First-principles data

| formula | method | E_ZPL [eV] | total HR factor (S) | projection of the Stark dipole onto the z axis [D] |
|---|---|---|---|---|
| VV in its neutral charge state with a cap of three germanium atoms in 3C-SiC subjected to a strain of (+2, +2, +2)% | VASP (PBE, k-mesh) | 0.8429 | 0.912 | -2.66 |